DFT results

Formula & Space group & System & Method & Average DOS within approximately ±0.4 eV of the Fermi level [states/eV per atom] \\
\hline
Y$_{6}$ZnSe$_{5}$ & C2/m & V$_{\mathrm{Y}}^{0}$ (site 1 of 2), 36-site supercell & r2SCAN & 0.354 \\